Computed values

Within DD-PBE0, CO2 in R-3m (at 1.5 GPa) (remark: doubtful: the result may have an error that comes from the set-up or the analysis) is found to have an E_onset (α = 10 μm⁻¹) of 13.38 eV, a R at 589 nm of 3.315 %, a refractive index at a wavelength of 589 nm of 1.445 and a refractive index at a wavelength of 193 nm of 1.501. Experimentally, CO2 (solid, Pa-3) at ambient pressure has a refractive index of 1.41 (at 589 nm).
Within DFT-HSE06, high-pressure clinoenstatite (MgSiO3) in C2/c (under biaxial strain of +2% in the (100) plane) (remark: doubtful) is found to have an E_onset (α = 10 μm⁻¹) of 7.908 eV.
SrTaNO2 in Pmc2_1 (-2% strain applied along the [010] axis) was studied in TASK, where its E_onset (α = 10 μm⁻¹) equals 3.590 eV, its R at 589 nm equals 17.77 %, its refractive index at a wavelength of 589 nm equals 2.458, its imaginary refractive index (589 nm) equals 0.004, its refractive index at a wavelength of 193 nm equals 2.281 and its imaginary refractive index (193 nm) equals 1.042.
Within DFT-HSE06, K2NaYCl6 in R-3 (under biaxial strain of -3% in the (0001) plane) is found to have an E_onset (α = 10 μm⁻¹) of 6.976 eV, a R at 589 nm of 5.745 %, a refractive index at a wavelength of 589 nm of 1.631, an imaginary refractive index (589 nm) of 0.000, a refractive index at a wavelength of 193 nm of 2.001 and an imaginary refractive index (193 nm) of 0.000.
SrPbPI in Pmm2 was studied in HISS, where its E_onset (α = 10 μm⁻¹) equals 2.178 eV, its R at 589 nm equals 27.93 %, its refractive index at a wavelength of 589 nm equals 3.216, its imaginary refractive index (589 nm) equals 0.275, its refractive index at a wavelength of 193 nm equals 1.360 and its imaginary refractive index (193 nm) equals 1.436.
Within r2SCAN+rVV10, Na2AlH5 in P4/mmm (under biaxial strain of +2.4% in the (110) plane) is found to have an E_onset (α = 10 μm⁻¹) of 5.232 eV, a R at 589 nm of 7.783 %, a refractive index at a wavelength of 589 nm of 1.774, an imaginary refractive index (589 nm) of 0.000, a refractive index at a wavelength of 193 nm of 2.540 and an imaginary refractive index (193 nm) of 0.853.
ZnInAsSe in R3m (under biaxial strain of +1.5% in the (0001) plane) was studied in DFT-r2SCAN, where its E_onset (α = 10 μm⁻¹) equals 2.170 eV, its R at 589 nm equals 29.63 %, its refractive index at a wavelength of 589 nm equals 3.325, its imaginary refractive index (589 nm) equals 0.443, its refractive index at a wavelength of 193 nm equals 1.848 and its imaginary refractive index (193 nm) equals 2.092.
Ba3Lu2O6 in I4/mmm was studied in DFT-HSE06, where its E_onset (α = 10 μm⁻¹) equals 5.245 eV, its R at 589 nm equals 10.64 %, its refractive index at a wavelength of 589 nm equals 1.968, its imaginary refractive index (589 nm) equals 0.000, its refractive index at a wavelength of 193 nm equals 2.521 and its imaginary refractive index (193 nm) equals 0.401.
SrAl2O4 in P21 (-0.5% biaxial strain in the (010) plane) was studied in DFT-HSE06, where its E_onset (α = 10 μm⁻¹) equals 7.342 eV, its R at 589 nm equals 5.667 %, its refractive index at a wavelength of 589 nm equals 1.625, its imaginary refractive index (589 nm) equals 0.000, its refractive index at a wavelength of 193 nm equals 1.853 and its imaginary refractive index (193 nm) equals 0.009. When unstrained SrAl2O4 (P21) is measured, the refractive index is 1.649 (at 589 nm, least principal value).
Mg2Cd5S5Se2 in Cm was studied in DFT-r2SCAN, where its E_onset (α = 10 μm⁻¹) equals 3.285 eV, its R at 589 nm equals 18.53 %, its refractive index at a wavelength of 589 nm equals 2.500, its imaginary refractive index (589 nm) equals 0.152, its refractive index at a wavelength of 193 nm equals 2.184 and its imaginary refractive index (193 nm) equals 1.554.
Within DFT-r2SCAN, SrMgO4 in C2 (under biaxial strain of +1% in the (100) plane) is found to have an E_onset (α = 10 μm⁻¹) of 4.039 eV, a R at 589 nm of 8.768 %, a refractive index at a wavelength of 589 nm of 1.841, an imaginary refractive index (589 nm) of 0.000, a refractive index at a wavelength of 193 nm of 1.995 and an imaginary refractive index (193 nm) of 0.141.
Within mBJ, Mg4SSe2Te in Ama2 is found to have an E_onset (α = 10 μm⁻¹) of 4.823 eV, a R at 589 nm of 12.84 %, a refractive index at a wavelength of 589 nm of 2.117, an imaginary refractive index (589 nm) of 0.000, a refractive index at a wavelength of 193 nm of 2.347 and an imaginary refractive index (193 nm) of 1.728.
orthorhombic ZnSiN2 in Pna2_1 was studied in DFT-HSE06, where its E_onset (α = 10 μm⁻¹) equals 6.210 eV, its R at 589 nm equals 12.31 %, its refractive index at a wavelength of 589 nm equals 2.081, its imaginary refractive index (589 nm) equals 0.000, its refractive index at a wavelength of 193 nm equals 2.703 and its imaginary refractive index (193 nm) equals 0.207. Experiment gives ZnSiN2 (Pna21) a refractive index of 2.18 (film, at 676.4 nm, in the basal plane, TM guided mode, assumed to be n_y).
Within DFT-r2SCAN, Mn3ZnSeTe3 in P3m1 is found to have an E_onset (α = 10 μm⁻¹) of 2.894 eV, a R at 589 nm of 23.53 %, a refractive index at a wavelength of 589 nm of 2.881, an imaginary refractive index (589 nm) of 0.085, a refractive index at a wavelength of 193 nm of 1.693 and an imaginary refractive index (193 nm) of 1.854.
Within DFT-r2SCAN, CaPb4Se5 in I4/m is found to have an E_onset (α = 10 μm⁻¹) of 1.840 eV, a R at 589 nm of 42.99 %, a refractive index at a wavelength of 589 nm of 4.701, an imaginary refractive index (589 nm) of 0.698, a refractive index at a wavelength of 193 nm of 0.989 and an imaginary refractive index (193 nm) of 2.057.
Within DFT-PBEsol, Mg3HgSe2Te2 in Amm2 is found to have an E_onset (α = 10 μm⁻¹) of 2.113 eV, a R at 589 nm of 26.93 %, a refractive index at a wavelength of 589 nm of 3.082, an imaginary refractive index (589 nm) of 0.457, a refractive index at a wavelength of 193 nm of 1.864 and an imaginary refractive index (193 nm) of 2.281.
K2Au2TiSe4 in C222 (at the lattice parameters of K2Ag2TiSe4) was studied in DFT-PBEsol, where its E_onset (α = 10 μm⁻¹) equals 1.754 eV, its R at 589 nm equals 34.28 %, its refractive index at a wavelength of 589 nm equals 3.487, its imaginary refractive index (589 nm) equals 1.044, its refractive index at a wavelength of 193 nm equals 1.961 and its imaginary refractive index (193 nm) equals 1.482.
InGa4AlN6 in P3 (-1.5% strain applied along the [0001] axis) was studied in DFT-r2SCAN, where its E_onset (α = 10 μm⁻¹) equals 3.817 eV, its R at 589 nm equals 17.93 %, its refractive index at a wavelength of 589 nm equals 2.469, its imaginary refractive index (589 nm) equals 0.003, its refractive index at a wavelength of 193 nm equals 2.737 and its imaginary refractive index (193 nm) equals 1.072.
Within DFT-HSE06, AuAlSnSe4 in C2 (I-4 site ordering) is found to have an E_onset (α = 10 μm⁻¹) of 2.004 eV, a R at 589 nm of 34.84 %, a refractive index at a wavelength of 589 nm of 3.741, an imaginary refractive index (589 nm) of 0.699, a refractive index at a wavelength of 193 nm of 2.336 and an imaginary refractive index (193 nm) of 1.986.
LuCuO3 in Pbcm (shear strain of +0.75% between the [010] and [001] directions) was studied in DFT-HSE06, where its E_onset (α = 10 μm⁻¹) equals 2.860 eV, its R at 589 nm equals 22.19 %, its refractive index at a wavelength of 589 nm equals 2.781, its imaginary refractive index (589 nm) equals 0.000, its refractive index at a wavelength of 193 nm equals 1.545 and its imaginary refractive index (193 nm) equals 0.530.
pyrochlore Bi2Sn2O7 was studied in TASK, where its E_onset (α = 10 μm⁻¹) equals 4.875 eV, its R at 589 nm equals 13.76 %, its refractive index at a wavelength of 589 nm equals 2.179, its imaginary refractive index (589 nm) equals 0.000, its refractive index at a wavelength of 193 nm equals 2.756 and its imaginary refractive index (193 nm) equals 1.294.
Cu2B2S3Se in Pc was studied in sX-LDA, where its E_onset (α = 10 μm⁻¹) equals 3.691 eV, its R at 589 nm equals 23.60 %, its refractive index at a wavelength of 589 nm equals 2.890, its imaginary refractive index (589 nm) equals 0.000, its refractive index at a wavelength of 193 nm equals 2.092 and its imaginary refractive index (193 nm) equals 1.467.
SnGeBi4Se8 in R3m was studied in DFT-PBEsol, where its E_onset (α = 10 μm⁻¹) equals 0.898 eV, its R at 589 nm equals 44.07 %, its refractive index at a wavelength of 589 nm equals 4.082, its imaginary refractive index (589 nm) equals 1.835, its refractive index at a wavelength of 193 nm equals 0.877 and its imaginary refractive index (193 nm) equals 1.815.
CaHfNb2O8 in I-4m2 was studied in DD-r2SCANH, where its E_onset (α = 10 μm⁻¹) equals 6.801 eV, its R at 589 nm equals 10.44 %, its refractive index at a wavelength of 589 nm equals 1.955, its imaginary refractive index (589 nm) equals 0.000, its refractive index at a wavelength of 193 nm equals 2.511 and its imaginary refractive index (193 nm) equals 0.014.
Within DFT-PBEsol, Li2BaSiO4 in I-42m (under biaxial strain of -1% in the (100) plane) is found to have an E_onset (α = 10 μm⁻¹) of 5.984 eV, a R at 589 nm of 9.098 %, a refractive index at a wavelength of 589 nm of 1.864, an imaginary refractive index (589 nm) of 0.000, a refractive index at a wavelength of 193 nm of 2.411 and an imaginary refractive index (193 nm) of 0.260.
Within SCAN+rVV10, trigonal Se in P3_121 (shear strain of +1.5% between the [11-20] and [0001] directions) (remark: doubtful: it relaxed to a cell whose proportions differ from the given one's by over 8%) is found to have an E_onset (α = 10 μm⁻¹) of 1.620 eV, a R at 589 nm of 34.75 %, a refractive index at a wavelength of 589 nm of 3.768, an imaginary refractive index (589 nm) of 0.604, a refractive index at a wavelength of 193 nm of 1.642 and an imaginary refractive index (193 nm) of 1.269. Experimentally, unstrained Se (P3121) has a refractive index of 2.79 (single crystal, at 1060 nm, in the basal plane, 293 K).
BaSrNH in P6_3mc was studied in DFT-HSE06, where its E_onset (α = 10 μm⁻¹) equals 2.773 eV, its R at 589 nm equals 19.49 %, its refractive index at a wavelength of 589 nm equals 2.581, its imaginary refractive index (589 nm) equals 0.000, its refractive index at a wavelength of 193 nm equals 1.388 and its imaginary refractive index (193 nm) equals 1.477.
Within PBE0, YAlO2S in P4mm (under biaxial strain of -1.2% in the (001) plane) is found to have an E_onset (α = 10 μm⁻¹) of 6.251 eV, a R at 589 nm of 11.51 %, a refractive index at a wavelength of 589 nm of 2.027, an imaginary refractive index (589 nm) of 0.000, a refractive index at a wavelength of 193 nm of 2.813 and an imaginary refractive index (193 nm) of 0.308.
Within DFT-r2SCAN, CsRbLa2O4 in P-6m2 (-3% strain applied along the [1-100] axis) is found to have an E_onset (α = 10 μm⁻¹) of 4.670 eV, a R at 589 nm of 11.20 %, a refractive index at a wavelength of 589 nm of 2.006, an imaginary refractive index (589 nm) of 0.000, a refractive index at a wavelength of 193 nm of 2.283 and an imaginary refractive index (193 nm) of 0.852.
Within DFT-r2SCAN, CuCd2GaSe4 in Pmn21 is found to have an E_onset (α = 10 μm⁻¹) of 2.211 eV, a R at 589 nm of 26.38 %, a refractive index at a wavelength of 589 nm of 3.067, a refractive index at a wavelength of 193 nm of 2.117 and an imaginary refractive index (193 nm) of 1.775.
SnGeIn2O5 in P3m1 was studied in rev-vdW-DF2, where its E_onset (α = 10 μm⁻¹) equals 1.160 eV, its R at 589 nm equals 30.18 %, its refractive index at a wavelength of 589 nm equals 3.200, its imaginary refractive index (589 nm) equals 0.832, its refractive index at a wavelength of 193 nm equals 1.528 and its imaginary refractive index (193 nm) equals 1.383.
Ga2Al4As3Sb3 in P3m1 was studied in TASK, where its E_onset (α = 10 μm⁻¹) equals 2.697 eV, its R at 589 nm equals 28.36 %, its refractive index at a wavelength of 589 nm equals 3.267, its imaginary refractive index (589 nm) equals 0.191, its refractive index at a wavelength of 193 nm equals 1.517 and its imaginary refractive index (193 nm) equals 2.612.